BaMgAs$_{2}$O$_{7}$ in P-1
functional: the Bethe-Salpeter equation (on r2SCAN's bands)
first bright exciton's total oscillator strength: 0.10 per nm³
singlet–triplet energy gap ΔE$_{ST}$: 370.0 meV
oscillator strength f of the lowest-energy bright exciton, maximized over light polarization: 0.3 per nm³
BSE binding energy of the lowest singlet exciton: 1.014 eV
energy of the first bright exciton relative to the lowest singlet exciton: 81 meV
splitting between the lowest singlet and the first non-dark singlet: 81 meV

KAg in Fm-3m
functional: HSE06
ΔE$_{f}$: 0.18 eV/atom

LaBeSi in P6$_{3}$/mmc
functional: r2SCAN
maximum local moment m$_{max}$: 0.16 μB
volume magnetization μ$_{0M}$: 0.11 T
modulus of the electron spin polarization P(E$_{F}$): 30 %

ErVO$_{4}$ in I4$_{1}$/a
functional: HSE06
remark: 4f levels left out
calculated E$_{g}$: 4.27 eV

BaSnN2 in R-3m
functional: r2SCAN
cell volume per atom: 15.9 Å³/atom

LiPdPt$_{2}$B in P-62m
functional: r2SCAN+rVV10
total magnetic moment per atom: 0.00 μB/atom

CeCl2F2 in I4/mmm
functional: HSE06
calculated E$_{g}$: 2.88 eV

BaSr in Pm-3m
functional: PBEsol, quasi-harmonic to first order
orientationally averaged linear TEC α at T = 300 K (GGA-PBEsol): 23.3 10⁻⁶/K
mode-averaged Grüneisen parameter at 300 K calculated with the PBEsol functional: 0.95
PBEsol thermal pressure coefficient at 300 K: 0.73 MPa/K